{"compound": "GdPdBi", "space_group": "F-43m", "method": "DFT-PBE", "net magnetic moment [μB per atom]": 0.00}
{"compound": "CeNi6Al3", "space_group": "#191", "method": "DFT-PBE", "net magnetic moment [μB per atom]": 0.00}
{"compound": "KBaTaS4", "space_group": "#82", "method": "DFT-r2SCAN", "net magnetic moment [μB per atom]": 0.00}
{"compound": "LiLuGeO4", "space_group": "#63", "method": "DFT-r2SCAN", "net magnetic moment [μB per atom]": 0.00}
{"compound": "MnZnSn", "space_group": "#129", "method": "DFT-r2SCAN", "net magnetic moment [μB per atom]": 0.00}
{"compound": "LiSrAs", "space_group": "#189", "method": "r²SCAN+rVV10", "net magnetic moment [μB per atom]": 0.00}
{"compound": "dialuminum triselenide", "space_group": "#9", "method": "r²SCAN+rVV10", "net magnetic moment [μB per atom]": 0.00}
{"compound": "RbMn3CrO8", "space_group": "#160", "method": "r²SCAN+rVV10", "net magnetic moment [μB per atom]": 0.00}
{"compound": "copper chromium thiophosphate", "space_group": "#9", "method": "DFT-PBE", "net magnetic moment [μB per atom]": 0.00}
{"compound": "ordered PdIn0.75Al0.25", "space_group": "#221", "method": "DFT-r2SCAN", "net magnetic moment [μB per atom]": 0.00}
{"compound": "Li10Be2O7", "space_group": "#2", "method": "DFT-PBE", "net magnetic moment [μB per atom]": 0.00}
{"compound": "RuOF2", "space_group": "Pm", "method": "r²SCAN+rVV10", "net magnetic moment [μB per atom]": 0.00}
{"compound": "LuNi2Al5", "space_group": "#71", "method": "DFT-PBE", "net magnetic moment [μB per atom]": 0.00}
{"compound": "moly disulfide", "space_group": "#6", "method": "DFT-PBE", "net magnetic moment [μB per atom]": 0.00}
{"compound": "Li2ThF6", "space_group": "P321", "method": "PBE0", "net magnetic moment [μB per atom]": 0.00}
{"compound": "RbTaN2", "space_group": "#166", "method": "DFT-r2SCAN", "net magnetic moment [μB per atom]": 0.00}
{"compound": "LiScAl2", "space_group": "#216", "method": "DFT-PBE", "net magnetic moment [μB per atom]": 0.00}
{"compound": "LiScTiO4", "space_group": "#8", "method": "DFT-r2SCAN", "net magnetic moment [μB per atom]": 0.00}
{"compound": "CaIr2Be2", "space_group": "#129", "method": "DFT-r2SCAN", "net magnetic moment [μB per atom]": 0.00}
{"compound": "magnesium disulfate", "space_group": "#14", "method": "DFT-r2SCAN", "net magnetic moment [μB per atom]": 0.00}
{"compound": "K2LiMnF6", "space_group": "#12", "method": "r²SCAN+U", "remark": "the magnetic order is undecided", "net magnetic moment [μB per atom]": 0.40}
{"compound": "KB2C", "space_group": "I4/mmm", "method": "DFT-r2SCAN", "net magnetic moment [μB per atom]": 0.00}
{"compound": "caesium perchlorate", "space_group": "#141", "method": "DFT-HSE06", "net magnetic moment [μB per atom]": 0.00}
{"compound": "NaIn2", "space_group": "P63/mmc", "method": "DFT-r2SCAN", "net magnetic moment [μB per atom]": 0.00}